crystal, method, remark, result
Ti0.33Pb0.28Nb0.2Si0.19O1.82 glass, r2SCAN with HSE06's shift, a learned potential made the glass, calculated E_Tauc 3.909 eV; refractive index at a wavelength of 633 nm 2.140
Ta0.56Ge0.33Ti0.11O2.28 glass, r2SCAN with HSE06's shift, a learned potential made the glass, calculated E_Tauc 4.711 eV; refractive index at a wavelength of 633 nm 1.964
silicon aluminum boron oxynitride glass (Si0.76Al0.13B0.11O0.863N0.678), r2SCAN with HSE06's shift, a learned potential made the glass, calculated E_Tauc 5.288 eV; refractive index at a wavelength of 633 nm 1.727
Al0.62Nb0.38O1.88 glass, r2SCAN with HSE06's shift, a learned potential made the glass, calculated E_Tauc 4.262 eV; refractive index at a wavelength of 633 nm 1.927
Hf0.45Al0.26Nb0.23Si0.06O1.98 glass, r2SCAN with HSE06's shift, a learned potential made the glass, calculated E_Tauc 4.515 eV; refractive index at a wavelength of 633 nm 2.003
silicon strontium oxynitride glass (Si0.95Sr0.05O0.093N1.238), r2SCAN with HSE06's shift, a learned potential made the glass, calculated E_Tauc 4.470 eV; refractive index at a wavelength of 633 nm 2.001
Hf0.56Ta0.39Si0.05O2.19 glass, r2SCAN with HSE06's shift, a learned potential made the glass, calculated E_Tauc 4.894 eV; refractive index at a wavelength of 633 nm 2.065
Se0.4Sb0.25As0.23Ge0.12 glass, r2SCAN with HSE06's shift, "a learned potential made the glass; this method failed a lab check: Tauc gap, between like materials", calculated E_Tauc 1.096 eV
Sn0.67Zr0.2Ga0.08W0.05O2.01 glass, r2SCAN with HSE06's shift, a learned potential made the glass, calculated E_Tauc 3.327 eV; refractive index at a wavelength of 633 nm 2.084
Zr0.44Hf0.25Ti0.25Ta0.06O2.03 glass, r2SCAN with HSE06's shift, a learned potential made the glass, calculated E_Tauc 4.444 eV; refractive index at a wavelength of 633 nm 2.207
amorphous Ge34Te34Se32, r2SCAN with HSE06's shift, "a learned potential made the glass; this method failed a lab check: Tauc gap, between like materials", calculated E_Tauc 0.905 eV
Hf0.66Ba0.23Zr0.11O1.77 glass, r2SCAN with HSE06's shift, a learned potential made the glass, calculated E_Tauc 5.377 eV; refractive index at a wavelength of 633 nm 1.987